Computed values

[GGA-PBEsol] Zn₂GaIn₃O₈ (R3̄m): volume = 12.2 Å³ per atom
[GW (G₀W₀@PBEsol)] BiSbSeTe2 (R3m) (remark: doubtful: the gap is so narrow that the bands may be crossed or inverted): theoretical band gap = 0.08 eV